Na5RhO4 (C2/m, monoclinic) / HSE06 hybrid DFT / computed band gap: 1.84 eV